Simulation summary

| crystal | symmetry | system | theory | result |
|---|---|---|---|---|
| Mg7FeSi4O16 | P-1 | calculated at 300 K | r2SCAN+U | lattice thermal conductivity (a) 10 W/(m K); lattice thermal conductivity (b) 9.3 W/(m K); lattice thermal conductivity (c) 4.6 W/(m K) |
| DyMoB4 | Pbam | calculated at 600 K | r2SCAN | lattice thermal conductivity 13 W/(m K); isotopically pure lattice thermal conductivity 14 W/(m K); lattice thermal conductivity in 100 nm grains 6.6 W/(m K); lattice thermal diffusivity 3.7 mm²/s; isochoric heat capacity 3.47 MJ/(m³ K); heat capacity weighted anharmonic linewidth percent of frequency 1.0 |
| CaTe2O5 | Pbcn | calculated at 300 K | r2SCAN | lattice thermal conductivity 1.3 W/(m K); isotopically pure lattice thermal conductivity 1.3 W/(m K); lattice thermal conductivity in 100 nm grains 1.1 W/(m K); lattice thermal diffusivity 0.69 mm²/s; isochoric heat capacity 1.88 MJ/(m³ K); heat capacity weighted anharmonic linewidth percent of frequency 3.3 |
| SrGeTeO6 | P312 | calculated at 300 K | r2SCAN | lattice thermal conductivity (a) 12 W/(m K); lattice thermal conductivity (b) 12 W/(m K); lattice thermal conductivity (c) 5.7 W/(m K) |